First-principles data

tetragonal KN3 in I4/mcm; r²SCAN; mean Bader basin volume (K) 19.7 Å³; mean Bader basin volume (N) 15.2 Å³
HgCu2GeSeS3 in Cm, No. 8; r²SCAN; mean Bader basin volume (Cu) 14.2 Å³; mean Bader basin volume (Hg) 24.2 Å³; mean Bader basin volume (Ge) 14.3 Å³; mean Bader basin volume (Se) 27.1 Å³; mean Bader basin volume (S) 23.8 Å³
NpNi in Fd-3m; r²SCAN; mean Bader basin volume (Np) 17.4 Å³; mean Bader basin volume (Ni) 12.5 Å³
Ni2MnMg2 in Immm, No. 71; r²SCAN; mean Bader basin volume (Mg) 6.2 Å³; mean Bader basin volume (Mn) 17.8 Å³; mean Bader basin volume (Ni) 22.8 Å³
Rb6Te2O9 in C2/c, No. 15; r²SCAN; mean Bader basin volume (Rb) 26.4 Å³; mean Bader basin volume (Te) 12.3 Å³; mean Bader basin volume (O) 18.9 Å³
RuNiCoW in Pmmm, No. 47; r²SCAN; mean Bader basin volume (W) 13.6 Å³; mean Bader basin volume (Co) 10.8 Å³; mean Bader basin volume (Ni) 11.1 Å³; mean Bader basin volume (Ru) 14.7 Å³
In2Au4Sr3 in C2/m, No. 12; r²SCAN; mean Bader basin volume (Sr) 19.8 Å³; mean Bader basin volume (Au) 32.1 Å³; mean Bader basin volume (In) 25.8 Å³
CuPd3Mg2 in P-3m1, No. 164; r²SCAN; mean Bader basin volume (Mg) 5.3 Å³; mean Bader basin volume (Pd) 21.5 Å³; mean Bader basin volume (Cu) 12.8 Å³
Sc6BiS3 in P2_1/m, No. 11; r²SCAN; mean Bader basin volume (Bi) 42.2 Å³; mean Bader basin volume (Sc) 15.0 Å³; mean Bader basin volume (S) 25.3 Å³
RuTiCoO6 in P-31c, No. 163; r2SCAN+U; mean Bader basin volume (Co) 8.7 Å³; mean Bader basin volume (Ti) 6.7 Å³; mean Bader basin volume (Ru) 9.4 Å³; mean Bader basin volume (O) 11.5 Å³
Ga3ZnHf2 in Cmmm, No. 65; r²SCAN; mean Bader basin volume (Hf) 15.3 Å³; mean Bader basin volume (Zn) 16.1 Å³; mean Bader basin volume (Ga) 18.4 Å³
Re2K4OCl10 in I4/mmm, No. 139; r2SCAN+rVV10; mean Bader basin volume (K) 20.6 Å³; mean Bader basin volume (Re) 13.0 Å³; mean Bader basin volume (O) 13.1 Å³; mean Bader basin volume (Cl) 29.4 Å³
C18H24CdN10O6 in P-1, No. 2; r2SCAN+rVV10; mean Bader basin volume (Cd) 15.0 Å³; mean Bader basin volume (C) 9.4 Å³; mean Bader basin volume (O) 15.0 Å³; mean Bader basin volume (N) 10.8 Å³; mean Bader basin volume (H) 5.7 Å³
RhNb7 in R-3m, No. 166; r²SCAN; mean Bader basin volume (Nb) 16.9 Å³; mean Bader basin volume (Rh) 20.5 Å³
Pd5SrTe2 in Immm, No. 71; r²SCAN; mean Bader basin volume (Sr) 19.3 Å³; mean Bader basin volume (Pd) 19.6 Å³; mean Bader basin volume (Te) 23.6 Å³
Ba2Bi in P4/nmm; r2SCAN+rVV10; mean Bader basin volume (Ba) 34.3 Å³; mean Bader basin volume (Bi) 61.1 Å³
AlB2-type chromium diboride in P6/mmm, No. 191; r²SCAN; mean Bader basin volume (Cr) 8.3 Å³; mean Bader basin volume (B) 7.6 Å³
CuNiCoGe2 in Pmma, No. 51; r²SCAN; mean Bader basin volume (Co) 11.1 Å³; mean Bader basin volume (Ni) 10.9 Å³; mean Bader basin volume (Cu) 11.7 Å³; mean Bader basin volume (Ge) 14.9 Å³
Ba2GeP2 in P21/c; r2SCAN+rVV10; mean Bader basin volume (Ba) 27.8 Å³; mean Bader basin volume (Ge) 21.8 Å³; mean Bader basin volume (P) 34.8 Å³
B2 RhGd; r²SCAN; mean Bader basin volume (Gd) 16.7 Å³; mean Bader basin volume (Rh) 24.3 Å³
NbAgF6 in C2/m, No. 12; r²SCAN; mean Bader basin volume (Ag) 20.7 Å³; mean Bader basin volume (Nb) 8.5 Å³; mean Bader basin volume (F) 16.1 Å³
AuCeFrTe3 in Cmcm, No. 63; r2SCAN+rVV10; mean Bader basin volume (Fr) 42.5 Å³; mean Bader basin volume (Ce) 20.8 Å³; mean Bader basin volume (Au) 26.7 Å³; mean Bader basin volume (Te) 42.4 Å³
DyOF in R-3m; r²SCAN; mean Bader basin volume (Dy) 13.0 Å³; mean Bader basin volume (O) 13.8 Å³; mean Bader basin volume (F) 12.2 Å³
Cr3Bi2O8 in P6_3mc, No. 186; r2SCAN+U; mean Bader basin volume (Bi) 22.9 Å³; mean Bader basin volume (Cr) 7.5 Å³; mean Bader basin volume (O) 13.8 Å³